Compound & Space group & Method & Surface energy [J/m²] \\
\hline
(10-11) ScPt2B surface & P6222, #180 & r²SCAN & 1.91 \\